First-principles data

* tetragonal sodium thorium molybdenum oxide (Na4ThMo4O16) in #88: r2SCAN shifted to the HSE06 gap refractive index at long wavelengths 1.89, electronic permittivity 3.56, refractive index at 589 nm 1.93, birefringence at long wavelengths 0.012, birefringence at 589 nm 0.012, Abbe number 30
* tetragonal lanthanum indium silicide (La3In4Si) in #140: r²SCAN interband ε2 (0.5 eV) 83, interband ε2 (0.75 eV) 55, interband ε2 (1 eV) 36, interband ε2 (1.25 eV) 26, interband ε2 (1.5 eV) 20, interband ε2 (2 eV) 16
* monoclinic intermetallic TiAu6Al in #12: r²SCAN plasma frequency 2.90 eV, rms Fermi velocity 4.21 ×10⁵ m/s, resistivity times mean free path 27.2 ×10⁻¹⁶ Ω m², lowest plasma frequency 2.33 eV, highest plasma frequency 3.25 eV, resistivity times mean free path along best axis 21.0 ×10⁻¹⁶ Ω m²
* monoclinic C8H10FNO4 in #5: HSE06 computed least direct gap 6.28 eV, computed band gap with spin-orbit coupling 6.16 eV
* C15H11CrNO3 in P-1: r2SCAN+rVV10 mean Bader charge (N) -1.30 e, mean Bader charge (H) 0.09 e, mean Bader charge (Cr) 1.19 e, mean Bader charge (C) 0.19 e, mean Bader charge (O) -1.24 e
* orthorhombic intermetallic Mo2Pd3Pt in #25: r²SCAN plasma frequency 5.39 eV, rms Fermi velocity 4.97 ×10⁵ m/s, resistivity times mean free path 9.17 ×10⁻¹⁶ Ω m², lowest plasma frequency 4.07 eV, highest plasma frequency 6.79 eV, resistivity times mean free path along best axis 6.09 ×10⁻¹⁶ Ω m²
* ErMo2Al4 in I4/mmm: r²SCAN states at the Fermi level per eV per atom of its element (Er 5d) 0.38, states at the Fermi level per eV per atom of its element (Mo 4d) 0.99, states at the Fermi level per eV per atom of its element (Al 3p) 0.11
* Ca2BrClF2 in P4mm: r2SCAN+rVV10 energy above hull 6 meV/atom, cohesive energy 4.96 eV/atom, density 3.55 g/cm³
* orthorhombic silver chromium tantalum sulfide (AgCrTaS4) in #74: r²SCAN sizes of spin moments (with spin-orbit coupling, Cr) 2.95 μB, sizes of spin moments (with spin-orbit coupling, Ta) 0.21 μB, net spin moment (with spin-orbit coupling) 3.46 μB per formula unit
* orthorhombic K2MoOCl5 in #62: r2SCAN+U+rVV10 hole mass (along c) 14 m_e, hole mass (along b) 43 m_e
* tetragonal zirconium manganese silicide (Zr2MnSi2) in #127: r²SCAN field gradient Vzz (Zr) -2.52 ×10²¹ V/m², field gradient's asymmetry (Zr) 0.88, quadrupole coupling size (Zr) 10.7 MHz, highest NQR line (Zr) 2.89 MHz, field gradient Vzz (Mn) -0.69 ×10²¹ V/m², field gradient's asymmetry (Mn) 0.00
* orthorhombic potassium lithium thorium selenide (KLiThSe3) in #63: r2SCAN+rVV10 shifted to the HSE06 gap onset of direct absorption at 1 per μm 3.45 eV, computed onset above band gap 0.33 eV, onset of direct absorption at 10 per μm 3.64 eV, direct absorption at 589 nm 0.00 per μm, efficiency of an ideal solar cell 0.5 μm thick by direct absorption 1.3 %
* orthorhombic SrCd2Br6·8H2O in #18: r2SCAN+rVV10 elastic constant (C11) 46.8 GPa, elastic constant (C12) 19.8 GPa, elastic constant (C13) 18.7 GPa, elastic constant (C22) 40.9 GPa, elastic constant (C23) 20.9 GPa, elastic constant (C33) 38.6 GPa
* monoclinic manganese tin telluride (MnSnTe4) in #10: r2SCAN+rVV10 formation energy -0.25 eV/atom
* V4W4Mo3 in C2/m: r²SCAN elastic constant (C11) 383 GPa, elastic constant (C12) 185 GPa, elastic constant (C13) 218 GPa, elastic constant (C22) 387 GPa, elastic constant (C23) 211 GPa, elastic constant (C33) 368 GPa
* triclinic copper vanadium fluoride (CuVF6) in #2: r²SCAN electron density of states mass 3.8 m_e, effective density of conduction states at 300 K 1.8e+20 per cm³, distance to the next conduction band of its spin 0.30 eV, distance to the conduction bottom of the other spin 1.05 eV, hole mass 6.6 m_e, hole density of states mass 7.5 m_e
* triclinic AgCu(SeO4)2 in #2: HSE06 computed least direct gap 2.07 eV
* orthorhombic yttrium iridium boride (Y2Ir5B4) in #69: r²SCAN absorption of a small sphere in water (400 to 700 nm) 13 μm²/μm³, absorption of a small sphere in water (700 to 1350 nm) 3.6 μm²/μm³
* monoclinic cesium mercury neptunium chloride (CsHg2Np3Cl12) in #12: r2SCAN+U site moments (Hg) -0.17 μB
* monoclinic silver copper selenide (AgCuSe4) in #13: r²SCAN mean Bader basin volume (Ag) 20.3 Å³, mean Bader basin volume (Cu) 13.5 Å³, mean Bader basin volume (Se) 25.2 Å³
* orthorhombic intermetallic Ba3ZnIn in #63: r2SCAN+rVV10 electrons per atom (filled shells, Ba 5p) 6.0, band centre from the Fermi level (filled shells, Ba 5p) -14.25 eV, electrons per atom (filled shells, Zn 3d) 10, band centre from the Fermi level (filled shells, Zn 3d) -7.23 eV, electrons per atom (filled shells, In 5s) 1.7, band centre from the Fermi level (filled shells, In 5s) -4.98 eV
* Pd6GaSn2 in P-62m: r²SCAN electrons per atom (filled shells, Pd 4d) 9.4, band centre from the Fermi level (filled shells, Pd 4d) -2.90 eV, electrons per atom (filled shells, Ga 4s) 1.2, band centre from the Fermi level (filled shells, Ga 4s) -6.98 eV, electrons per atom (filled shells, Ga 4p) 2.1, band centre from the Fermi level (filled shells, Ga 4p) -3.68 eV
* tetragonal LaNiBC in #129: r²SCAN resistivity times mean free path along worst axis 57.0 ×10⁻¹⁶ Ω m²
* Tl2PbAt4 in Cmmm: r2SCAN+rVV10 volume 47.8 Å³/atom
* K2Y2NpS6 in C2/m: r2SCAN+rVV10 mean electron effective mass 4.40 m_e
* monoclinic intermetallic Ta4NbIn in #12: r²SCAN computed band gap with spin-orbit coupling 0.00 eV
* monoclinic sodium aluminum tin sulfide (Na2Al2SnS6) in #12: r2SCAN with spin–orbit coupling valence spin splitting 0.00 meV, valence spin splitting coefficient α 0.00 eV Å, conduction spin splitting 0.00 meV, conduction spin splitting coefficient α 0.00 eV Å
* monoclinic AgMgGe2O6 in #15: r²SCAN hole mass (at 18° from the normal to the bc plane) 3.4 m_e, hole mass (along b) 7.6 m_e, hole mass (at 18° from c) 29 m_e
* orthorhombic KCuMnSe2S in #63: r²SCAN field gradient Vzz (K) 1.71 ×10²¹ V/m², field gradient's asymmetry (K) 0.39, quadrupole coupling size (K) 2.49 MHz, highest NQR line (K) 1.28 MHz, field gradient Vzz (Cu) 0.75 ×10²¹ V/m², field gradient's asymmetry (Cu) 0.50
* Sr5Mn4O10(CO3) in Pm: HSE06 sizes of the largest moments within atomic spheres (Mn) 3.24 μB
* monoclinic magnesium manganese vanadium sulfide (Mg2Mn3VS8) in #12: r2SCAN shifted to the HSE06 gap refractive index at long wavelengths 3.18, electronic permittivity 10.1, refractive index at 589 nm 2.30, birefringence at long wavelengths 0.128, birefringence at 589 nm 1.350, onset of direct absorption at 1 per μm 0.96 eV
* C18H12Cl2N2O in P-1: r2SCAN+rVV10 shifted to the HSE06 gap onset of direct absorption at 1 per μm 3.15 eV, computed onset above band gap 0.06 eV, onset of direct absorption at 10 per μm 3.17 eV, direct absorption at 589 nm 0.00 per μm, efficiency of an ideal solar cell 0.5 μm thick by direct absorption 3.1 %